Relaxed structures from a DFT study of interstitial C near the interface of SiO2 on the polar faces of 4H-SiC (model 3)

They can include metastable forms and reference structures, such as a clean host or a free molecule. Learned potentials proposed many of the starting structures, and made any amorphous part.

A periodic cell (C183H16O124Si238, charge -2), relaxed in HSE06:
561
Lattice="10.6704 11.089 0 -11.524 11.089 0 -0.2774 0.1456 26.3739" pbc="T T T"
C 4.111 4.482 0.616
C 3.283 7.452 0.55
C 3.702 15.612 0.602
C 2.851 18.595 0.596
C 1.147 5.2 0.75
C 5.508 9.644 0.687
C -5.578 9.659 0.685
C 2.448 10.481 0.692
C -0.368 11.156 0.73
C -3.479 11.888 0.675
C 7.6 11.88 0.69
C -6.491 12.612 0.719
C 4.613 12.653 0.689
C -4.4 14.858 0.703
C 6.718 14.869 0.674
C 0.035 0.057 0.769
C 1.957 2.179 0.772
C -0.97 3.008 0.752
C -1.8 5.967 0.798
C -4.771 6.728 0.768
C 6.304 6.708 0.775
C 0.34 8.157 0.769
C -2.567 8.984 0.824
C 8.512 8.984 0.827
C -8.685 10.417 0.847
C 1.518 13.308 0.752
C -1.395 14.12 0.752
C 0.727 16.329 0.758
C -2.232 17.066 0.802
C -0.093 19.272 0.808
Si 2.061 8.739 1.218
Si 3.284 13.864 1.234
Si -2.247 4.247 1.337
Si 2.848 5.725 1.277
Si 4.992 7.939 1.311
Si -6.074 7.954 1.307
Si -6.905 10.886 1.299
Si 4.199 10.924 1.277
Si -1.732 12.362 1.287
Si 9.338 12.353 1.298
Si -4.783 13.116 1.329
Si 6.311 13.137 1.32
Si -7.809 13.83 1.26
Si -2.681 15.341 1.341
Si -5.692 16.074 1.328
Si 5.431 16.088 1.306
Si 2.44 16.847 1.272
Si 0.723 3.489 1.366
Si -0.099 6.441 1.381
Si -3.05 7.213 1.37
Si -0.836 9.45 1.407
Si -3.902 10.188 1.373
Si 7.168 10.182 1.384
Si 0.298 14.61 1.369
Si -0.536 17.557 1.383
Si -3.507 18.297 1.361
Si 1.603 19.757 1.39
Si -1.298 20.539 1.426
Si -9.899 11.632 1.643
Si 1.226 11.63 1.618
C 2.194 9.167 2.948
C -2.267 4.214 3.223
C 2.872 5.637 3.175
C -0.16 6.349 3.243
C -3.058 7.22 3.249
C -6.076 7.947 3.202
C 4.983 7.942 3.194
C -3.916 10.166 3.243
C -6.92 10.875 3.209
C 4.253 11.002 3.18
C -1.787 12.378 3.206
C 9.297 12.356 3.216
C -4.794 13.11 3.212
C 6.32 13.145 3.202
C -7.793 13.807 3.179
C 3.3 13.891 3.159
C 0.307 14.642 3.248
C -2.681 15.339 3.23
C -5.692 16.075 3.213
C 5.439 16.086 3.195
C 2.46 16.841 3.181
C -3.521 18.311 3.241
C 0.739 3.463 3.253
C -0.898 9.426 3.268
C 7.166 10.166 3.251
C -0.534 17.569 3.262
C 1.617 19.759 3.272
C -1.349 20.517 3.298
C -9.907 11.618 3.43
C 1.177 11.733 3.407
Si 2.466 3.938 3.84
Si -3.514 5.481 3.843
Si 4.527 6.228 3.849
Si 3.781 9.277 3.801
Si 5.902 11.435 3.849
Si -3.081 13.601 3.842
Si 8.007 13.598 3.847
Si -6.092 14.342 3.829
Si 5.014 14.362 3.816
Si 2.03 15.112 3.829
Si -3.971 16.57 3.845
Si 4.163 17.313 3.831
Si 0.305 1.771 3.922
Si -0.578 4.678 3.871
Si -1.313 7.69 3.891
Si -4.353 8.433 3.851
Si 6.696 8.433 3.852
Si -7.345 9.163 3.868
Si 0.795 9.914 3.931
Si -2.188 10.65 3.867
Si 8.872 10.648 3.883
Si -5.212 11.382 3.853
Si -8.172 12.112 3.899
Si 2.922 12.17 3.874
Si -0.109 12.93 3.908
Si -0.972 15.851 3.872
Si 1.18 18.04 3.876
Si -1.812 18.793 3.888
Si 1.506 6.622 4.018
Si 0.34 20.968 3.957
C 1.832 8.29 4.084
C 2.47 3.94 5.746
C -3.517 5.476 5.74
C 4.558 6.215 5.744
C -4.368 8.428 5.745
C 6.717 8.425 5.742
C 3.8 9.234 5.713
C -5.221 11.38 5.746
C 5.886 11.403 5.743
C -3.088 13.604 5.739
C 8.003 13.592 5.745
C -6.085 14.339 5.728
C 5.018 14.356 5.719
C 2.035 15.104 5.734
C -3.958 16.566 5.74
C 4.163 17.309 5.729
C 0.316 1.767 5.799
C -0.559 4.692 5.767
C -1.352 7.688 5.783
C -7.353 9.164 5.762
C 0.729 10.001 5.822
C 8.865 10.642 5.773
C -2.229 10.65 5.76
C -8.19 12.107 5.783
C 2.907 12.157 5.77
C -0.112 12.913 5.79
C -0.961 15.847 5.763
C 1.183 18.042 5.768
C -1.811 18.787 5.777
C 0.333 20.981 5.828
C 1.551 6.723 5.903
Si 2.014 8.603 5.986
Si -4.798 13.11 6.349
Si -5.675 16.078 6.348
Si 5.443 16.076 6.347
Si 0.752 3.496 6.39
Si -2.249 4.225 6.367
Si 2.885 5.649 6.437
Si -3.07 7.203 6.364
Si -6.073 7.933 6.37
Si 4.987 7.958 6.353
Si -0.924 9.432 6.402
Si -3.929 10.149 6.366
Si 7.145 10.149 6.366
Si -6.918 10.881 6.387
Si 4.175 10.908 6.378
Si -9.913 11.631 6.41
Si 1.182 11.67 6.411
Si -1.803 12.376 6.376
Si 9.279 12.366 6.388
Si 6.294 13.113 6.351
Si -7.778 13.833 6.378
Si 3.316 13.87 6.363
Si 0.327 14.62 6.383
Si -2.667 15.337 6.356
Si 2.463 16.814 6.373
Si -0.527 17.562 6.391
Si -3.528 18.293 6.365
Si 1.617 19.754 6.413
Si -1.386 20.502 6.416
Si -0.131 6.404 6.45
C 5.001 7.934 8.249
C 2.029 8.66 8.232
C -4.801 13.103 8.234
C 6.288 13.108 8.237
C 3.307 13.868 8.25
C -2.653 15.337 8.239
C -5.663 16.068 8.239
C 5.435 16.075 8.238
C 0.759 3.504 8.283
C -2.235 4.241 8.251
C 2.896 5.693 8.312
C -0.117 6.455 8.325
C -3.083 7.2 8.253
C -6.085 7.931 8.261
C -0.949 9.418 8.3
C -3.936 10.137 8.257
C 7.152 10.138 8.257
C -6.93 10.883 8.269
C 4.16 10.897 8.263
C -9.919 11.636 8.305
C 1.184 11.658 8.307
C -1.804 12.369 8.256
C 9.285 12.364 8.265
C -7.786 13.847 8.262
C 0.337 14.61 8.276
C 2.457 16.817 8.267
C -0.518 17.568 8.282
C -3.515 18.29 8.251
C 1.609 19.761 8.302
C -1.382 20.507 8.307
Si -4.367 14.841 8.829
Si 6.724 14.837 8.836
Si 2.041 2.278 8.921
Si -0.955 2.999 8.876
Si 4.159 4.476 8.906
Si 1.178 5.233 8.921
Si -1.809 5.973 8.9
Si -4.785 6.711 8.863
Si 6.294 6.715 8.855
Si 3.277 7.453 8.884
Si 0.359 8.197 8.908
Si -2.641 8.912 8.912
Si 8.436 8.914 8.914
Si -5.644 9.653 8.88
Si 5.431 9.655 8.87
Si -8.637 10.398 8.916
Si 2.446 10.361 8.869
Si -0.525 11.142 8.917
Si 10.559 11.144 8.93
Si -3.508 11.867 8.854
Si 7.574 11.867 8.857
Si -6.516 12.617 8.872
Si 4.568 12.621 8.867
Si 1.617 13.372 8.917
Si -1.374 14.091 8.866
Si 3.726 15.578 8.883
Si 0.754 16.33 8.909
Si -2.228 17.069 8.875
Si 2.883 18.527 8.919
Si -0.099 19.285 8.944
C -3.94 3.751 10.7
C -4.781 6.713 10.743
C -3.519 11.855 10.728
C 7.572 11.855 10.732
C -1.374 14.081 10.748
C -4.361 14.841 10.695
C -5.21 17.801 10.737
C -0.117 0.063 10.842
C -0.952 2.988 10.757
C 1.173 5.235 10.821
C -1.79 5.977 10.78
C 3.296 7.427 10.822
C -2.641 8.9 10.83
C -5.653 9.647 10.766
C 5.439 9.647 10.761
C -8.643 10.404 10.811
C 2.452 10.402 10.793
C -0.541 11.153 10.835
C -6.528 12.617 10.756
C 4.562 12.624 10.753
C -9.479 13.374 10.831
C 1.619 13.382 10.828
C -7.374 15.566 10.795
C 3.716 15.58 10.779
C 0.748 16.334 10.81
C -2.207 17.072 10.761
C 2.871 18.522 10.831
C -3.072 19.992 10.83
C 0.334 8.207 10.856
C -0.091 19.299 10.865
Si -2.222 4.243 11.308
Si -5.225 4.985 11.296
Si -4.8 13.107 11.27
Si 6.288 13.107 11.273
Si -2.642 15.334 11.298
Si -5.649 16.073 11.297
Si 0.737 3.514 11.409
Si -3.077 7.157 11.433
Si -6.073 7.917 11.381
Si 5.013 7.915 11.372
Si -3.939 10.135 11.374
Si 7.146 10.135 11.375
Si -6.925 10.887 11.383
Si 4.162 10.887 11.372
Si -9.92 11.647 11.434
Si 1.184 11.643 11.419
Si -1.854 12.379 11.413
Si 9.234 12.38 11.421
Si 0.313 14.606 11.402
Si -3.506 18.245 11.423
Si 2.872 5.703 11.464
Si -0.089 6.481 11.453
Si -9.049 8.696 11.487
Si 2.047 8.694 11.47
Si -0.943 9.433 11.498
Si -7.761 13.862 11.468
Si 3.332 13.868 11.461
Si 2.444 16.792 11.467
Si -0.516 17.568 11.456
Si -1.379 20.526 11.508
C -2.19 4.254 13.13
C -5.243 4.99 13.112
C -4.807 13.087 13.08
C 6.287 13.087 13.084
C -2.614 15.347 13.123
C -5.666 16.079 13.113
C 0.707 3.52 13.291
C -6.069 7.884 13.256
C 5.027 7.882 13.252
C -3.956 10.111 13.251
C 7.138 10.11 13.252
C -6.908 10.884 13.267
C 4.189 10.885 13.265
C -9.919 11.681 13.318
C 1.18 11.682 13.31
C -1.914 12.395 13.343
C 9.18 12.392 13.35
C 0.281 14.614 13.285
C 2.863 5.678 13.433
C -0.063 6.492 13.378
C -3.072 7.108 13.36
C -9.016 8.726 13.426
C 2.081 8.726 13.42
C -7.727 13.871 13.449
C 3.369 13.875 13.444
C 2.436 16.77 13.43
C -0.49 17.582 13.378
C -3.498 18.196 13.352
C -0.943 9.465 13.469
C -1.371 20.552 13.47
Si 0.235 1.799 13.833
Si -2.82 2.657 13.848
Si 4.631 6.141 13.848
Si -4.355 8.355 13.829
Si 6.737 8.352 13.825
Si -5.2 11.423 13.753
Si 5.895 11.423 13.76
Si -0.187 12.888 13.825
Si -3.24 13.747 13.84
Si 4.205 17.232 13.848
Si -0.584 4.767 13.879
Si -3.562 5.266 13.867
Si 3.854 9.163 13.946
Si -8.164 12.115 13.909
Si 2.932 12.114 13.903
Si -5.873 14.393 13.873
Si 5.22 14.392 13.873
Si -1.01 15.855 13.88
Si -3.987 16.356 13.864
Si 2.388 3.918 14.031
Si 1.648 7.002 14.024
Si -1.383 7.689 14.003
Si -7.24 9.163 13.952
Si -2.319 10.666 13.982
Si 8.774 10.662 13.985
Si 1.962 15.006 14.027
Si 1.221 18.09 14.027
Si -1.813 18.776 14.001
Si -10.293 9.997 14.058
Si 0.807 9.997 14.051
C -3.94 3.732 15.09
C -4.359 14.82 15.086
O 0.088 1.868 15.447
O -5.088 11.639 15.37
O 6.03 11.648 15.379
O -0.337 12.965 15.438
O -0.884 4.84 15.514
O -6.244 5.947 15.461
O 4.854 5.936 15.462
H -1.403 7.66 15.486
O 6.71 8.25 15.451
O -4.387 8.258 15.455
O -8.105 11.932 15.532
O 2.993 11.935 15.53
O -1.31 15.934 15.517
H -1.833 18.746 15.484
O -6.866 9.139 15.586
O 4.232 9.141 15.581
O -2.644 10.688 15.619
O 8.46 10.674 15.622
O 2.048 3.637 15.667
O 1.762 7.2 15.668
O -10.089 10.249 15.706
O 1.01 10.253 15.701
O 1.622 14.732 15.663
O 1.336 18.29 15.669
H -3.939 3.726 16.174
H -4.354 14.812 16.171
Si -3.996 11.104 16.428
Si 7.113 11.095 16.438
Si 1.01 2.652 16.506
Si -5.542 8.744 16.475
Si 5.554 8.74 16.469
Si 0.586 13.744 16.5
Si -9.132 11.262 16.581
Si 1.964 11.264 16.577
Si -0.579 4.89 17.095
Si 4.711 6.046 17.054
Si -1 15.979 17.099
Si 4.287 17.14 17.053
Si 1.862 6.764 17.219
Si 1.44 17.855 17.221
O -4.795 9.95 17.262
O 6.302 9.943 17.26
O -9.824 12.541 17.325
O 1.273 12.545 17.319
O -3.644 12.301 17.434
O 0.003 3.434 17.501
O 0.597 5.871 17.506
O 3.18 5.888 17.481
O -5.871 7.53 17.491
O 5.222 7.528 17.486
O 7.495 12.265 17.468
O -0.418 14.524 17.5
O 0.174 16.963 17.508
O 2.756 16.978 17.48
O -8.378 10.539 17.8
O 2.705 10.546 17.808
O -6.021 15.945 17.785
O 5.076 15.943 17.772
O -1.766 5.503 18.019
O -2.177 16.579 18.042
O 1.824 7.857 18.411
O 1.408 18.946 18.415
Si -3.932 12.752 18.933
Si 7.181 12.748 18.953
O -4.478 14.271 19.002
O 6.603 14.255 18.975
Si -5.787 15.2 19.195
Si 5.297 15.183 19.176
Si -1.466 6.277 19.439
O -0.582 7.653 19.43
Si -8.499 10.537 19.411
Si 2.571 10.547 19.419
O -0.995 18.746 19.428
Si -1.889 17.377 19.452
O -7.042 14.279 19.638
O 4.04 14.26 19.608
Si 0.919 8.219 19.717
O -5.016 11.783 19.66
O 6.109 11.77 19.685
O -2.531 12.643 19.733
Si 0.503 19.316 19.719
O -9.921 9.837 19.831
O 1.158 9.831 19.835
O 8.566 12.709 19.79
O -7.247 9.622 19.903
O 3.828 9.643 19.916
O -2.916 6.684 20.003
O -8.441 12.034 20.042
O -3.344 17.818 19.97
O 2.619 12.044 20.055
O -5.107 5.213 20.305
O -0.676 5.179 20.346
O -5.515 16.33 20.313
O -1.134 16.307 20.415
O -5.213 7.858 20.524
O 5.883 7.897 20.472
Si 3.41 13.283 20.747
Si -4.319 6.537 20.781
Si -7.672 13.274 20.754
Si -4.741 17.677 20.755
Si -6.305 8.943 21.031
Si 4.779 8.948 21.021
O 1.379 7.621 21.161
O 0.95 18.732 21.171
Si -5.243 11.704 21.274
Si 5.847 11.701 21.294
Si -2.447 12.712 21.339
Si 8.614 12.807 21.398
O -5.49 10.171 21.721
O 5.581 10.17 21.739
O -6.498 12.632 21.665
O 4.587 12.637 21.653
O -8.612 14.127 21.742
O 2.498 14.173 21.731
O -1.7 3.221 21.822
Si -0.739 4.514 21.815
O -1.984 14.178 21.76
Si -1.162 15.55 21.841
O -1.439 11.624 21.949
O -3.92 12.354 21.935
O 3.832 8.112 22.012
O -7.277 8.167 22.046
O 9.686 11.79 22.033
O 7.161 12.353 21.976
O 2.8 5.679 22.064
O 2.39 16.822 22.093
Si 2.493 7.257 22.283
O -4.4 17.517 22.327
Si 2.057 18.395 22.308
O 0.693 4.14 22.426
O -3.988 6.322 22.352
O 0.293 15.286 22.456
Si 2.294 4.245 22.617
Si 1.895 15.376 22.625
O -1.432 5.608 22.761
O -1.971 16.479 22.857
O -2.245 9.538 23.282
O 8.741 9.686 23.286
Si -2.845 5.951 23.424
Si -1.585 11.01 23.433
Si -3.314 17.101 23.439
Si 9.491 11.107 23.479
O 2.069 7.553 23.848
O 1.602 18.724 23.861
O -11.233 11.068 24.139
O -0.125 11.145 24.092
O 2.691 4.173 24.196
O 2.326 15.301 24.193
O -2.785 18.396 24.225
O -2.541 7.218 24.349
O -3.253 4.788 24.436
Si -3.032 8.724 24.441
O -2.552 11.827 24.415
Si -3.43 19.835 24.435
O -4.642 8.727 24.486
O 8.586 11.973 24.486
O -3.948 16.154 24.55
O 6.496 8.582 24.56
O 4.891 15.315 24.603
O 4.127 6.327 24.728
O 4.011 9.042 24.68
O -7.136 9.15 24.7
O 5.994 11.048 24.671
O -5.204 11.2 24.703
O 6.599 13.474 24.692
O -4.223 13.594 24.677
O -6.295 15.055 24.654
O 3.648 17.536 24.761
Si 3.227 7.657 25.041
Si 3.91 4.76 25.123
Si -7.925 7.77 25.066
Si 3.511 15.954 25.116
Si 5.411 9.633 25.22
Si -5.718 9.736 25.205
Si -3.93 12.109 25.201
Si 7.143 12.071 25.22
Si -4.791 14.973 25.234
Si 6.34 14.957 25.201
Si 0.404 11.608 25.544
Si -10.705 11.494 25.596
O 1.367 1.971 25.743
O 1.837 10.811 25.665
O 0.848 13.203 25.718
O -2.539 9.392 25.808
O 8.572 9.412 25.816
O -9.359 10.558 25.813
H -1.209 3.177 26.029
H 0.812 5.328 26.027
H -5.025 6.881 26.047
H -0.016 8.265 26.047
H -6.763 12.739 25.996
H 4.345 12.799 25.965
H -1.627 14.297 26.03
H 0.391 16.461 26.035
H -2.067 6.126 26.084
H 6.053 6.838 26.056
H -2.476 17.227 26.087
H -0.371 19.432 26.086
